Calculated properties

LiCsGeP2 in C2/m, no. 12 by r²SCAN+rVV10 -> 5p orbital population per Cs atom (occupied states) 5.9, centroid of the occupied Cs 5p PDOS (E_VBM = 0) -9.56 eV, 4s orbital population per Ge atom (occupied states) 1.3, centroid of the occupied Ge 4s PDOS (E_VBM = 0) -9.80 eV, 4p orbital population per Ge atom (occupied states) 2.4, 3p orbital population per P atom (occupied states) 4.1
SrScBi2 in R-3m by r²SCAN+rVV10 -> 3d orbital population per Sc atom (occupied states) 1.7, centroid of the occupied Sc 3d PDOS (EF = 0) -1.19 eV, 6s orbital population per Bi atom (occupied states) 1.8, centroid of the occupied Bi 6s PDOS (EF = 0) -10.06 eV, 6p orbital population per Bi atom (occupied states) 4.2, centroid of the occupied Bi 6p PDOS (EF = 0) -1.44 eV